- a-InGaZnO4, O atom (bonded to 2 In, 1 Ga and 1 Zn; 2.78 Å from the defect) at interstitial H (charge -1; as a hydroxyl; nearest metals Ga at 2.4 Å, Zn at 2.7 Å, In at 2.7 Å, Ga at 2.9 Å and Ga at 3.0 Å): LAK on r2SCAN geometries (remark: such values missed their lab check; a learned potential made the glass; metals trap two of the electrons, and in HSE06 such forms are almost never as stable as charge +1; includes a lasting rearrangement of the glass) quadrupole coupling C_Q of ¹⁷O -1.70 MHz
- amorphous In-Zn oxide (In:Zn = 2:1), O atom (bonded to 2 In and 1 Zn; 3.29 Å from the defect) at an O vacancy holding one H (charge +1; as H on metal; the missing O was bonded to 3 In; nearest metals In at 1.8 Å, In at 2.1 Å, In at 3.5 Å, In at 3.6 Å and In at 3.6 Å): HSE06 on r2SCAN geometries (remark: such values missed their lab check; a learned potential made the glass; includes a lasting rearrangement of the glass) quadrupole coupling C_Q of ¹⁷O 5.33 MHz